Simulation summary

cubic Na₃SbSe₄ | r²SCAN | energy separation to the next conduction band at the CBM 2.18 eV | minimum VB1–VB2 splitting over states near the VBM 0.00 eV | hole effective mass in the lightest direction 1.29 mₑ | m_h* along the heaviest direction 1.29 mₑ | absolute VBM offset between spin channels 0.00 eV | energy separation between the highest and second-highest valence bands at the VBM k-point 0.00 eV